{"compound": "calcium chloride (CaCl₂)", "space_group": "Fm3̄m, #225", "method": "hybrid DFT (HSE06)", "calculated Eg^dir [eV]": 6.29, "expt.": "CaCl2 (Pnnm): band gap = 10.5 eV (single crystal, XPS and quantum yield)"}
{"compound": "LaTaTcO₆", "space_group": "C2/m, #12", "method": "hybrid DFT (HSE06)", "calculated Eg^dir [eV]": 2.94}